Simulation summary

PET-OMat-S+D3(BJ) (machine-learned potential) gives Ga2B2AsPSb2 (C2, #5) a B0 of 85 GPa.